Calculated properties

r2SCAN predicts that the copper arsenide Cu2As in P4/nmm, #129 has a DOS near EF (about ±0.2 eV) of 0.318 states/eV per atom.
HSE06@PBE gives an atomically thin sheet of 3R-molybdenum diselenide (2-layer slab) (remark: doubtful) a conduction band minimum below the vacuum level of 3.61 eV.
rSCAN predicts that WGeSi in Cmcm has a DOS near EF (about ±0.4 eV) of 0.155 states/eV per atom.
PBEsol predicts that tricopper silicide in I4/mmm, #139 has a DOS near EF (about ±0.2 eV) of 0.239 states/eV per atom and a mean Fermi velocity ⟨vF⟩ of 8.880 10⁵ m/s.
SevenNet-0 (machine-learned potential) predicts that the (11-20) face of molybdenum titanium carbide MoTiC2 in P-6m2, #187 (slab thickness = 5.4 Å) has a surface formation energy of 1.82 J m-2.
PBE predicts that a substitutional Ga impurity at the Zn site (Ga_Zn) (site 3 of 4) in ordered Cd0.2Zn0.8S0.8Te0.2 in R3m, #160 (with 25% gallium) has a lattice parameter a of 4.094 Å, a lattice constant c of 49.31 Å, an average distance from the impurity site to the 4 nearest atoms of 2.434 Å and a relative change in volume per atom of 4.081 %.
PBEsol gives calcium carbide(001) in I4/mmm, #139 (slab thickness = 6.3 Å) an ionization energy of 5.77 eV.
PET-OMat-S (machine-learned potential) predicts that the hafnium niobium boride Hf2Nb4B5 in C2, #5 has a Hill shear modulus of 119.3 GPa, a VRH Young's modulus of 295.2 GPa and a highest zone-center phonon frequency of the computed cell of 652.0 1/cm.
LDA+U predicts that ordered Hf0.125Zr0.125Ti0.75O2 in Pmmm, #47 has a V/N of 10.8 Å^3/atom.
PBE gives ordered Zr0.5Ti0.5N(11-20) in R-3m, #166 (slab thickness = 9.4 Å) a ⟨dNN⟩ of 2.101 Å, a height difference between the highest and lowest nuclei in the film of 7.724 Å and a shortest nearest-neighbor distance of 1.988 Å.
PBEsol gives ordered K0.75Li0.25NbO3 in R3m, #160 a V/N of 12.7 Å^3/atom.
Stillinger-Weber (force field) gives ordered Cd0.75Zn0.25Te0.5Se0.5 in Amm2, #38 a Hill shear modulus of 25.24 GPa, a VRH Young's modulus of 65.16 GPa, a highest zone-center phonon frequency of the computed cell of 291.3 1/cm, an energy relative to the composition-weighted average of Cd3ZnTe4 and Cd3ZnSe4 in their Amm2 forms of 15.17 meV per atom, a νH of 0.291 and a polycrystalline longitudinal sound velocity of 3.848 km/s.
PBEsol gives Si substituting for Ga (next to 6 Gd and 3 Mg) in MgGdGa in P-62m (11.1% Si) (remark: doubtful) a DOS near EF (about ±0.4 eV) of 0.652 states/eV per atom and a spin polarization P close to the Fermi level of -34.93 %.
HSEsol predicts that the (100) face of yttrium scandium indium nitride YSc2InN4 in I4/mmm, #139 (slab thickness = 7.0 Å) has a computed smallest direct gap of 2.150 eV.
PBEsol predicts that the (110) surface of VMn in Pm-3m (6.1 Å film) (remark: doubtful: it includes the strain energy of another functional's geometry) has a surface formation energy of 3.48 J m-2.
PBE predicts that ordered Mg0.25Zn0.75Te in I-42m, #121 has a V/N of 31.0 Å^3/atom.
PBE gives the (11-20) surface of Ga2Al3As3Sb2 in R3m (8.3 Å film) an ionization energy of 4.94 eV.
LDA predicts that an atomically thin sheet of beta-zirconium diiodide (1 ML) has an ionization energy of 4.09 eV.
r2SCAN gives ThCr2Si2-type LaCo2P2(101) (slab thickness = 3.5 Å) a magnetic moment of 0.32 μB per atom.
PBEsol gives a neutral Al vacancy (V_Al) (next to 8 Al and 4 Ir) in IrAgCuAl9 intermetallic in P4mm, #99 (pure-element reservoirs, 24-atom supercell) a ΔEf of 0.31 eV.
PBE predicts that the (100) surface of epsilon-Ag3Sn in Pmmn (7.3 Å film) has a ⟨dNN⟩ of 2.979 Å, a height difference between the highest and lowest nuclei in the film of 5.100 Å and a shortest nearest-neighbor distance of 2.916 Å.
HSE06@PBE gives an atomically thin sheet of zirconium platinum selenide Zr3PtSe8 a computed band gap of 0.97 eV.
PBE+D3(BJ) predicts that a substitutional Mg impurity at the In site (Mg_In) in pyrochlore indium germanate (1 of 8 replaced) has a net spin magnetic moment per cell of 0.999 μB and a maximum site-projected spin moment of 0.084 μB.
r²SCAN+D3(BJ) gives lead fluoride(001) in P41212, #92 (slab thickness = 10.0 Å) an ionization energy of 6.65 eV.